Simulation summary

At the r²SCAN level, interstitial Be in Mg6In2N (space group P4/mmm) (remark: with the framework broken) shows a binding energy for single-Be insertion of -1.70 eV.
At the r²SCAN level, intermetallic Ni2Pd (space group I4/mmm) shows an average vacancy-set energy of 1.29 eV.
According to r2SCAN+rVV10, Na2Cd(SO4)2 (space group C2/c) has a heat of formation of -1.82 eV atom⁻¹.
According to r²SCAN, zirconium manganese silicide (ZrMnSi) (space group Pnma) has a ρ_calc of 5.93 g/cm3, an energy above the lowest-energy combination of other phases of -78 meV per atom, a cohesive energy of 5.29 eV atom⁻¹ and a DOS(EF) of 0.25 per eV per atom.
According to r2SCAN+U+rVV10, lead titanium oxide (PbTiO3) (space group R-3) has a bulk modulus K of 47 GPa. Experimentally, PbTiO3 (tetragonal perovskite, P4mm) has a bulk modulus of 82.4 GPa (powder, 298 K, Birch-Murnaghan fit, K0' fixed at 4, diamond-anvil X-ray diffraction).
At the r²SCAN level, Hf2TcGa2 (space group P4/mbm) shows a heat of formation of -0.57 eV atom⁻¹.
According to r2SCAN+rVV10, the (100) facet of lead lanthanum sulfide (PbLa2S4) (space group I-42d) has a surface energy γ of 0.67 J/m².
According to r2SCAN+rVV10, CuInSiSe4(121) (space group I-4) (remark: may be polar) has a surface energy γ of 0.52 J/m².
According to HSE06 with spin-orbit coupling where it matters, at 300 K, SiTe (space group R3m) has a m*_DOS,h (HSE06) of 0.44 m_0.
According to r2SCAN+rVV10, the (11-20) facet of copper palladium telluride (Cu2PdTe6) (space group P-31m) has a surface energy γ of 0.45 J/m².
At the HSE06 (on a learned potential's structures, which DFT didn't relax again where its forces were small, with any size correction from that potential's own relaxations, and in HSE06's lattice) level, scandium molybdenum nitride (Sc3MoN4) (space group P2/c) (remark: here with no correction for the supercell's size) shows a HSE06 diffusion barrier for interstitial copper along the most favourable path of 1.032 eV.
At the r²SCAN level, nickel aluminum germanide (Ni6AlGe) (space group P4/mmm) shows a maximum atomic magnetic moment μ_max of 0.33 Bohr magnetons, a saturation magnetisation μ_0M_s of 0.17 T, a Fermi-level spin polarization magnitude of 73 % and a FM stabilisation energy against the most favourable competing order of 12 meV per magnetic atom.